Computed values

r²SCAN gives Rh on Mg's site in MgZn7Se8 (F-43m) (an ordered alloy) (remark: the spin is unsure) a local moment on the Rh atom (charge 0, in its PAW sphere) of 1.88 μB and a local moment on the Rh atom (charge -1, in its PAW sphere) of 1.43 μB.

DD-PBE0 gives chlorine interstitial in melt-quenched amorphous InGaZnO4 (3 K/ps) (site average, EF at the conduction-band edge, referenced to ½Cl2) (remark: a learned potential made the glass; not checked against measurements) a formation energy (charge -1) of -1.09 eV.

r2SCAN+rVV10 gives Y- and F-doped o-Hf0.5Zr0.5O2 (Pca2₁), Y on 12.5% of cation sites and F on 6.25% of anion sites (σ = 0, Hf14Zr14Y4O60F4 SQS (one configuration), monodomain, direction 1 = longest axis, direction 3 = +P defined from the fluorite structure) (remark: not checked against measurements) a piezoelectric constant e33 of -1.35 C/m², a piezoelectric constant e31 of -1.35 C/m², a piezoelectric constant e32 of -1.39 C/m², a piezoelectric constant e15 of -0.19 C/m² and a piezoelectric constant e24 of 0.63 C/m².

PBE0-D3(BJ)//ωB97X-D3(BJ) gives the homogeneous gas-phase protolytic reaction between Pt(OH)F5 and H2O producing Pt(OH)2F4 and HF (remark: the same calculation in ωB97M-V missed its lab check on transition metals' reaction enthalpies; strong spin-orbit coupling is left out) a reaction enthalpy at 298 K of -68.0 kJ/mol.

HSE06 ΔSCF predicts that an O atom (bonded to 4 Al at 1.80 to 2.07 Å; 4.6 Å into the amorphous Al2O3 from the interface) in a stack of Al2O3 on InGa3Zn2O8 (both amorphous) (remark: atoms' shifts narrowly missed their lab check; one small model of the interface) has a core-level O 1s binding-energy shift (relative to the mean line inside the amorphous Al2O3) of 0.45 eV.

LC-ωPBE-D3(BJ)/SMD//B3LYP-D4 predicts that the H3O⁺-assisted aqueous hydrolysis of the Ga-O bond in the Ga silicate cluster Ga(OH)2(H2O)-OSi(OH)3 (3 more waters included explicitly, 1 mol dm⁻³ etchant, proceeds by hydrolysis) (remark: this method missed its lab check; the metal has fewer neighbors than in many solids, so may react far more easily than its film; the metal may hold too few waters; ωB97M-V's barriers on metals are below measured ones; forms with a further bridge, which can be much lower, were left out) has a Gibbs energy barrier at 25 °C (largest rise from the reactants or any minimum reached first) of 28.6 kJ/mol and a log10 of the Eyring rate per bond in s⁻¹ (25 °C, 1 mol/L of etchant) of 7.8.

HISS gives Sc at the Si position adjacent to the C self-interstitial in 4H-SiC (P63mc) (Si(k) site, total magnetization 0 μ_B (q = +1) and 1 μ_B (q = 0)) (remark: a lower electronic state was found; such barriers missed their lab check, and real ones can be far lower) a Marcus capture barrier (electron capture at charge +1) of 0.34 eV, a classical capture barrier from the configuration-coordinate curves (hole capture at charge 0) of 0.37 eV and a Marcus capture barrier (hole capture at charge 0) of 0.30 eV.

PBE0-D3(BJ)/SMD//B3LYP-D4 gives the aqueous cleavage of the Si-O bond of Si(OH)3-OGe(OH)3 (a cluster model of SiGe's oxide) by HF2⁻ with NH4⁺ (associative route in 1 M pre-associated etchant with 3 extra explicit solvent waters) (remark: this method missed its lab check; the change with temperature is unreliable) a log10 of the Eyring rate per bond in s⁻¹ (80 °C, 1 mol/L of preassociated etchant) of 4.7.

r2SCAN with HSE06 band edges predicts that Mg at the Zn position in sphalerite (ZnS) has an only stable charge of 0.00 e.

PBE0-D3(BJ)/SMD//B3LYP-D4 gives acidic hydrolytic scission of Ge-H in the SiGe cluster model GeH2(SiH3)-H by H3O⁺ in water (with 3 extra water molecules treated explicitly, 1 mol L⁻¹ etchant, direct pathway involving no adduct) (remark: this method missed its lab check; ωB97M-V's barriers for Ge and SiGe are far above those from measured etch rates) a Gibbs energy barrier at 25 °C (largest rise from the reactants or any minimum reached first) of 143.4 kJ/mol and a log10 of the Eyring rate per bond in s⁻¹ (25 °C, 1 mol/L of etchant) of -12.3.

DD-PBE0 on HSE06 geometries predicts that interstitial H next to interstitial H in cubic Y2O3 (Ia-3) (charge -1, spin 1/2, about C3 symmetry, nucleus: H with 6 O at 2.40 to 2.54 Å and 4 Y at 2.45 to 2.49 Å, part of the defect and with the most spin) (remark: this charge is never the stable one) has an isotropic ¹H hyperfine coupling a of 1152 MHz, an axial ¹H hyperfine coupling b (A∥ = a + 2b) of 0.92 MHz and a net spin on the atom (in its Voronoi cell) of 0.633 electrons.

r²SCAN predicts that a single Y atom inserted into the a-Si:H network at 10 at.% H (charge state 0, averaged over the lowest-energy site in each cell) (remark: a learned potential made the glass; charge or spin leaves the guest in some cells) has a net spin moment of 1 μB.